Q: What does r2SCAN give for Mg₃Nb₂O₈ (C2/m)?
A: The bulk modulus is 118 GPa.

Task: estimate the r2SCAN+rVV10 result for HgIn₄As₄Se (R3m).
Answer: bulk modulus 58 GPa

Q: What does r2SCAN give for Ba₂CdS₃ (Pnma)?
A: The bulk modulus is 45 GPa.

Q: What does r2SCAN give for LuBeGe (P6̄m2)?
A: The bulk modulus is 100 GPa.

Q: What does r2SCAN give for Ni₉SiSb₂ (R3̄m)?
A: The bulk modulus is 199 GPa.

Experimentally, Ni2GeO4 (Fd-3m) has a bulk modulus of 203 GPa.
Task: estimate the r2SCAN+U result for Ni₂GeO₄ (Pnma).
Answer: bulk modulus 151 GPa

Q: What does r2SCAN give for Ca3Ni3Al (Cmcm)?
A: The bulk modulus is 60 GPa.

Q: What does r2SCAN give for NiAs-type MnSe (P63/mmc)?
A: The bulk modulus is 70 GPa.

Q: What does r2SCAN+U give for MgCoTi(PO4)3 (R3c)?
A: The bulk modulus is 138 GPa.

Task: estimate the r2SCAN result for Rb₂HfO₃ (Cmcm).
Answer: bulk modulus 52 GPa

Task: estimate the r2SCAN result for EuGdAlO₄ (I4mm).
Answer: bulk modulus 173 GPa

Q: What does r2SCAN give for Bi₃SbTe₆ (P2₁/m)?
A: The bulk modulus is 20 GPa.

Task: estimate the r2SCAN result for cementite-type Pd₃Si.
Answer: bulk modulus 175 GPa

Task: estimate the r2SCAN+D4 result for CuSbS₃ (R3̄).
Answer: bulk modulus 43 GPa

Task: estimate the r2SCAN result for BaTbSb (I4/mmm).
Answer: bulk modulus 37 GPa

Q: What does r2SCAN+rVV10 give for BaSbF5 (Pbcm)?
A: The bulk modulus is 32 GPa.